| compound | space group | functional | remark | excess enthalpy over a mechanical mixture of Immm Y2Co2Ga and Immm Y2Co2In [meV atom⁻¹] |
|---|---|---|---|---|
| Y4Co4InGa | C2/m | WC | doubtful: it includes the strain energy of another functional's geometry | 14.95 |